crystal  space group  case  theory  remark  result  experiment
GaSbSe3  -  sheet  r²SCAN  -  vacuum work function 4.0 eV  -
tantalum molybdenum nitride (Ta2MoN3)  P-6  -  GGA-PBE  -  E_form -0.8 eV/atom  -
LiIO3  P63  -  RPBE  doubtful: it includes the strain energy of another functional's geometry  E_form -0.6 eV/atom  formation enthalpy = -120.31 kcal/mol (298 K)
Co2PBi  P-6m2  -  PET-OMat-S (machine-learned potential)  without LO-TO splitting  highest phonon wavenumber at q = 0 (without LO–TO splitting) 349 cm⁻¹  -
tin silicide (SnSi3)  P-4m2  -  revTPSS  -  single-crystal elastic constant C44 54.94 GPa; ν_H 0.247; Vickers hardness (empirical model) 6.933 GPa; longitudinal sound velocity v_l (polycrystalline) 6.160 km s⁻¹; polycrystalline shear wave velocity 3.573 km s⁻¹; Debye temperature from elastic constants 412.6 K  -
cesium rubidium hydride (CsRbH2)  P4/mmm  -  WC+SOC  -  calculated lowest direct bandgap 2.773 eV  -
CdBe4S3Se2  R3m  -  PET-MAD-S 1.6 (machine-learned potential)  without LO-TO splitting  highest phonon wavenumber at q = 0 (without LO–TO splitting) 644 cm⁻¹  -
VPtSi  F-43m  on the lattice of VRuSi  PET-OMat-S (machine-learned potential)  -  bulk modulus B_0 200 GPa  -
Sn2N2S  P63/mmc  -  RPBE  doubtful: the cell is unstable against strain in DFT  single-crystal elastic constant C11 123.3 GPa; single-crystal elastic constant C12 124.2 GPa; single-crystal elastic constant C13 77.62 GPa; single-crystal elastic constant C33 160.3 GPa; single-crystal elastic constant C44 -37.24 GPa  -
WMoAl10  P312  -  EAM (force field)  -  Voigt–Reuss–Hill shear modulus 20.88 GPa; modulus of elasticity (Hill average) 56.91 GPa; single-crystal elastic constant C11 107.6 GPa; single-crystal elastic constant C12 60.94 GPa; single-crystal elastic constant C13 45.22 GPa; single-crystal elastic constant C33 106.8 GPa  -
Hf2TiO6  Immm  -  SevenNet-0 (machine-learned potential)  -  Voigt–Reuss–Hill shear modulus 82.76 GPa; modulus of elasticity (Hill average) 222.0 GPa; ν_H 0.341; longitudinal sound velocity v_l (polycrystalline) 6.212 km s⁻¹; polycrystalline shear wave velocity 3.051 km s⁻¹; Debye temperature from elastic constants 467.4 K  -
tantalum ruthenium oxide (TaRu3O8)  Cmmm  -  MACE-MPA-0 (machine-learned potential)  -  Voigt–Reuss–Hill shear modulus 58.81 GPa; modulus of elasticity (Hill average) 161.4 GPa  -